Calculated properties

Rb2LiAgTeS (space group P2/m) | HSE06+D3 | calculated Eg^dir: 2.58 eV | bandgap calculated with spin–orbit coupling (SOC): 2.38 eV | calculated density: 4.65 g/cm^3 | decomposition energy ΔEd (compound minus competing phases): 69 meV/atom